Calculated properties

tetragonal ScPd₅Zn₄ in P4/mmm was studied in PET-OMAD-S (machine-learned potential), where its volume equals 14.4 Å^3/atom.

Within HSE06, an In dopant on a Sn site in monoclinic SnPtS₂Se₂ in C2 (1 out of 4) is found to have a calculated E_LUMO − E_HOMO of 0.000 eV.

tetragonal Sr₂NiO₄ in I4/mmm was studied in PBEsol, where its density of states N(E) averaged over approximately E_F ± 0.4 eV equals 0.931 states/eV per atom, its spin polarization near E_F equals -28.06 % and its maximum local spin moment equals 0.330 μB.

The (010) surface of Pb2Cd2S3Te in Cm (8.2 Å film) was studied in r2SCAN (remark: doubtful: the cells may differ in a second way, such as a distortion that only some of them made, so their differences needn't come from the stated change), where its E_surf equals 0.28 J m-2.

A Co dopant on an Ir site in orthorhombic YIrZn in Cmcm (1 out of 12) was studied in MACE-MPA-0 (machine-learned potential), where its substitutional energy equals 1.25 eV.

Ga2TeSe in P63mc was studied in r²SCAN+D3(BJ) (remark: doubtful), where its electron band mass equals 0.14 mₑ.

The (10-10) surface of FeNiGe in P63/mmc (10.4 Å film) was studied in r2SCAN (remark: not the ground state), where its magnetization M equals 0.94 μ_B/atom.

Within r2SCAN, rhombohedral SnPbO₃ in R3̄ (remark: doubtful: it includes the strain energy of another functional's geometry) is found to have a formation energy from the elements of -1.62 eV per atom.

Within r2SCAN, trigonal Sc₃RhCu₂(101̄0) surface in P3̄m1 (3.9 Å slab) is found to have a work function φ of 3.07 eV.

Within PBEsol, triclinic Pt₇Cu₄ in P1̄ is found to have a volume of 13.8 Å^3/atom.

monoclinic AuSn₃Sb(100) surface in P2₁/c (9.6 Å slab) was studied in MS-B86bl (remark: doubtful: it includes the strain energy of another functional's geometry), where its E_surf equals 0.28 J m-2.

monoclinic CaMgF₄ in C2/c was studied in HISS, where its calculated smallest direct gap equals 10.51 eV.